Simulation summary

Calculations on orthorhombic Zn4CdS3Se2 (space group Immm) with DFT (PBEsol) (remark: doubtful: the cell and its end members may not have kept one structure) yield an energy of mixing from Cd5S3Se2 and Zn5S3Se2 in the Immm structure of 15.86 meV/atom.

With MACE-MPA-0 (machine-learned potential), we obtain for orthorhombic ZnCd4S3Se2 (space group Immm) (remark: doubtful: the cell and its end members may not have kept one structure) an energy of mixing from Cd5S3Se2 and Zn5S3Se2 in the Immm structure of 19.68 meV/atom.